Computed values

[r²SCAN] In at the Σ9 symmetric tilt grain boundary with [1-10] tilt axis and (221) habit plane in fcc Cu, substituting for Cu 0.5 Å from the boundary plane, one solute atom per 0.77 nm² (remark: this method missed its lab check): segregation energy from a substitutional site in bulk Cu (negative if bound) = -0.12 eV